Calculated properties

rhombohedral InAl₃AsSb₃ (space group No. 160) / LDA (remark: doubtful: it includes the strain energy of another functional's geometry) / ΔEf -0.18 eV atom⁻¹
tetragonal HfMn₃P₂ (space group No. 107) / r2SCAN / net spin moment 1.30 μ_B/atom
2H delafossite AgAlO₂, +1.5% biaxial strain parallel to (11-20) / r2SCAN / ε⊥ (normal to the (11-20) plane) -0.694 %
Ga2AlP3 (space group P3m1), -1% biaxial strain in the (0001) plane / CHGNet 0.3.0 (machine-learned potential) / E(ε) − E(0) 1.285 meV per atom / half-trace of the in-plane stress tensor (compression negative) -0.963 GPa
orthorhombic ScRhAgAu (space group No. 47) / LDA / density of states within about 0.2 eV of the Fermi energy 0.136 states/eV per atom
tetragonal Ta₅Pd₂ (space group No. 139) / SevenNet-0 (machine-learned potential) / atomic volume 17.4 Å³ per atom
tetragonal Nb₇V (space group No. 139) / r2SCAN / density of states within about 0.2 eV of the Fermi energy 1.505 states/eV per atom
tetragonal PtAl₄Ge (space group No. 123) / WC / theoretical E_gap 0.00 eV
rhombohedral Li₃TaSSe₃ (space group No. 160) / PBEsol / theoretical E_gap 2.70 eV
monoclinic Cd₂HgS₂Te (space group No. 8) / r2SCAN / atomic volume 28.5 Å³ per atom
hexagonal Mn₃Pb (space group No. 194) / HISS / density of states within about 0.2 eV of the Fermi energy 0.497 states/eV per atom / spin polarization near EF -33.48 % / largest local magnetic moment (spin contribution) 4.628 μB
hexagonal SrPd₂Al₃ (space group No. 191) / PBEsol (remark: without LO-TO splitting) / highest phonon wavenumber at q = 0 (without LO–TO splitting) 385 cm^-1